Computed values

α2-AlTi3, (0001) facet, outermost layer AlTi3, subsurface AlTi3 by DFT (r2SCAN) → electron work function 4.3 eV
ZnO, oxygen vacancy hopping, wurtzite, 2+ charge state by hybrid DFT (HSE06) (remark: not checked against measurements) → migration barrier for the second-shortest hop (3.24 Å) 1.34 eV
Y2Co3Si5 (C2/c), (12-1) surface, ending in Y2Co3Si5 over Y2Co3Si5 by DFT (r2SCAN) → vertical relaxation of surface yttrium (negative towards the centre of the slab) -0.03 angstrom
β-GaSe, fluorine dopant on a selenium site (FSe) by DD-RSH-CAM → transition level ε(+/0) measured from the VBM 1.00 eV, transition level ε(+/0) measured down from the CBM 1.20 eV, transition level ε(0/-) measured from the VBM 1.17 eV, transition level ε(0/-) measured down from the CBM 1.03 eV
W0.5Nb0.5 (Im-3m), random solid solution by DFT (r2SCAN) → alloy mixing energy E_mix -39.7 meV/atom, interaction parameter of mixing Ω_mix -0.159 eV per shared site, mass per unit volume 13.68 g/cm^3, volume expansion relative to Vegard's rule -0.9 %
GaAgTeS (I2_12_12_1), tellurium vacancy (VTe) by r2SCAN+rVV10 with HSE06 band edges (remark: further charges may be stable) → transition level ε(2+/0) measured from the VBM 0.31 eV, transition level ε(2+/0) measured down from the CBM 1.28 eV, transition level ε(0/2-) measured from the VBM 1.04 eV, transition level ε(0/2-) measured down from the CBM 0.55 eV
RhSi3P3 (P21), (100) surface, ending in Si over P, P, Si and Si, from the bulk band edges by DFT (r2SCAN) → ionization potential (IP) 5.5 eV
TiScSbO6 (P-31c), antimony on the titanium site (SbTi) by r2SCAN with HSE06 band edges (remark: further charges may be stable) → zero-phonon energy for hole capture at a centre of charge 0 3.84 eV, dFC (hole capture, initial charge state 0) 0.84 eV, avg. phonon energy (h⁺ capture at q = 0) 77 meV, Huang–Rhys factor (lower bound) for hole capture in the 0 charge state 10.9, classical NMP hole-capture barrier (initial charge state 0) 2.66 eV, emission peak energy for radiative hole capture in charge state 0 2.99 eV
2H-InCuO2, magnesium dopant on a copper site (MgCu), in the growth that favours it most by r2SCAN with HSE06 band edges → formation energy in the +1 charge state with the Fermi level at the valence band maximum 0.93 eV, formation energy in the 0 charge state with the Fermi level at the valence band maximum 2.52 eV
β-Ga2O3, lithium–hydrogen defect pair (Li_Ga–H_i) by hybrid DFT (HSE06) (remark: the host may rearrange around Li_Ga–H_i(+2)) → binding energy Eb (positive = bound) for Li_Ga^+ + H_i^+ -> (Li_Ga-H_i)^2+ 0.42 eV
low quartz (SiO2), boron–tin defect pair (BSi–SnSi) by hybrid DFT (HSE06) → magnetic moment (q = 0) 1 Bohr magnetons
LaSe2 (P2_1/c), bromine dopant on a selenium site (BrSe), site 4e at 0.13 0.74 0.13 by hybrid DFT (HSE06) (remark: further charges may be stable) → transition level ε(+/0) measured from the VBM 0.68 eV, transition level ε(+/0) measured down from the CBM 0.00 eV
Ir2CaSi2 (I4/mmm), (1 0 1) facet, outermost layer half a layer of Ca, subsurface Ir by DFT (r2SCAN) → vertical relaxation of surface calcium (negative towards the centre of the slab) -0.11 angstrom
powellite (MoCaO4), calcium on the molybdenum site (CaMo) by DD-RSH-CAM → transition level ε(-/2-) measured from the VBM 4.00 eV, transition level ε(-/2-) measured down from the CBM 2.81 eV, transition level ε(2-/3-) measured from the VBM 4.31 eV, transition level ε(2-/3-) measured down from the CBM 2.50 eV, transition level ε(3-/4-) measured from the VBM 4.38 eV, transition level ε(3-/4-) measured down from the CBM 2.42 eV
AlAs, migration of the beryllium interstitial, zinc-blende, 2+ charge state by DFT (r2SCAN) → migration energy for three-dimensional diffusion 0.98 eV
NH4NaSO4·2H2O (P212121), (001) surface, ending in H over H and 2 O by r2SCAN+rVV10 → vertical relaxation of surface hydrogen (negative towards the centre of the slab) -0.49 angstrom